tetragonal MnCo (P4/nmm, No. 129) by r2SCAN => heat of formation -0.1 eV per atom